Calculated properties

## amorphous HfO2 with 6.7 F per nm², reaction Ru(tmm)(CO)3 → Ru(tmm)(CO)2* + CO (Ru(tmm)(CO)3 = tricarbonyl(trimethylenemethane)ruthenium) at a full inhibitor layer of butanethiol (bound by BuSH + F* → C4H9S* + HF; 4.2 per nm²), 1.19 nm² cell, gas at 10 Pa
transition-state theory on ωB97M-V//r2SCAN+rVV10 results
remark: not checked against measurements; a higher saddle may lie on the way; a surface atom is drawn up, over an unknown barrier; an unconfirmed saddle; one patch of a glass that a learned potential made; the slab has a lower form; with estimated vibrations
base-10 logarithm of the per-site net rate in s⁻¹ at 150 °C, assuming no competing reactions: -29.3
base-10 logarithm of the per-site net rate in s⁻¹ at 250 °C, assuming no competing reactions: -23.9
base-10 logarithm of the per-site net rate in s⁻¹ at 350 °C, assuming no competing reactions: -20.2